GaInSb2 (Cm, no. 8) (Cm order) was studied in HSE06 (remark: doubtful: it includes the strain energy of another functional's geometry), where its E − E(P1 ordering) equals 6.932 meV/atom.